## hydroxylated (-111) face of monoclinic-phase ZrO2 bearing 4.5 bridging OH groups per square nanometer, Si atom (bonded to 4 F, and to 2 O of the surface) of intact adsorbed SiF4, 0.75 nm⁻² coverage
r2SCAN+rVV10 results
remark: a bond of the surface opens
minimum Si–F bond length: 1.62 Å
longest Si–F bond length: 1.77 Å
shortest adsorbate–surface Si–O distance: 1.78 Å
longest adsorbate–surface Si–O bond: 1.80 Å
height above the topmost non-hydrogen atom of the adsorbate-free surface: 0.8 Å